Compound; Space group; Case; Theory; Result
palladium titanium oxide PdTiO₃; R3̄, No. 148; -; r2SCAN+U; B0 185 GPa
zinc iron platinum iodide Zn₁₁Fe₄PtI₃₂; P1, No. 1; -; HSE; calculated band gap 2.2 eV
Ta-Pt-Zn compound Ta₄PtZn₂; P6₂22, No. 180; (0001) slab; r²SCAN; electron work function 4.3 eV
CuBe3CoO5; P63mc; (11-20) surface, no spin; r2SCAN+U; valence band maximum below the vacuum level 5.4 eV
Ba₃Ca₄H₁₂BrCl; I4mm, No. 107; -; r²SCAN; "modulus of rigidity (G) 23 GPa; E 56 GPa"
TlBi4In7S18; Pm; -; HSE06+D3; ΔHf -0.6 eV atom⁻¹
CdSc4Hf(AsO4)6; Cm; -; r²SCAN; V/N 12 Å³/atom
Pb4Zr3TiO12; Pm; -; r2SCAN+rVV10; V/N 14 Å³/atom
Si₄C₄F; P3̄m1, No. 164; -; HSE; calculated band gap 1.6 eV
Y-Ru-Ir compound Y₂RuIr₃; R3̄m, No. 166; (123̄2) slab; r²SCAN; surface energy 2.2 J m⁻²
Al16Sb19; R3; -; r2SCAN+rVV10; B0 50 GPa
zinc tin molybdenum nitride Zn₂₃SnMo₈N₃₂; Cm, No. 8; -; r2SCANh; net spin moment 0.0 μB per atom